When the (310) surface of FeCo4 [I4/m] is calculated with DFT (r2SCAN), the work function is 4.82 eV. When the Fe7Co2(11-20) surface [No. 164] is calculated with DFT (r2SCAN), the work function is 4.90 eV. We ran DFT-PBEsol on the CoIn2(010) surface [No. 70] (NM calculation) and found that its work function is 4.24 eV. When the (201) surface of TmMnSi [Pnma] is calculated with DFT (r2SCAN), the work function is 3.59 eV. We ran DFT (r2SCAN) on the Mn3Al(100) surface [No. 139] and found that its work function is 4.46 eV. We ran DFT (r2SCAN) on the MnCoAl2(102) surface [No. 123] and found that its work function is 4.74 eV. We ran DFT (r2SCAN) on the (041) surface of LaNi4Si [Cmmm] (no spin) and found that its work function is 3.60 eV. We ran DFT (r2SCAN) on the Ti2Si(312) surface [No. 140] and found that its work function is 3.90 eV. When the MnIr2(001) surface [No. 63] is calculated with DFT (r2SCAN), the work function is 5.25 eV. When the orthorhombic Ag3Sn(021) surface is calculated with DFT (r2SCAN), the work function is 4.34 eV. We ran DFT (r2SCAN) on the (331) surface of AuGa2 [Fm-3m] and found that its work function is 4.44 eV. We ran DFT (r2SCAN) on the Mg4Rh3Au(01-15) surface [No. 166] and found that its work function is 4.11 eV. When the hexagonal MnPtGa(0001) surface [No. 194] is calculated with DFT (r2SCAN), the work function is 3.76 eV. We ran DFT (r2SCAN) on the (210) surface of Mo3Ir [Pm-3n] and found that its work function is 4.47 eV. When the (201) surface of ZrNiZn4 [Pmma] (no spin) is calculated with DFT (r2SCAN), the work function is 4.20 eV. When the Ni4Ir(231) surface [No. 87] is calculated with DFT (r2SCAN), the work function is 4.76 eV. We ran DFT (r2SCAN) on the Fe2Al3Si3(010) surface [No. 14] (NM calculation) and found that its work function is 4.53 eV. When the Mo2CoB2(112) surface [No. 71] (NM calculation) is calculated with DFT (r2SCAN), the work function is 4.88 eV. We ran DFT (r2SCAN) on the (112) surface of Mn3Fe3Ga2 [P-4m2] and found that its work function is 4.66 eV. When the Fe6Zn(10-17) surface [No. 166] is calculated with DFT (r2SCAN), the work function is 4.79 eV. When the SrAuGa(010) surface [No. 44] is calculated with DFT (r2SCAN), the work function is 2.33 eV. We ran r2SCAN+rVV10 on the Sn5Se6(51-1) surface [No. 12] and found that its work function is 4.75 eV. We ran DFT (r2SCAN) on the orthorhombic Mn2B(100) surface and found that its work function is 4.48 eV. We ran DFT (r2SCAN) on the LaNiGe3(311) surface [No. 65] (NM calculation) and found that its work function is 3.69 eV.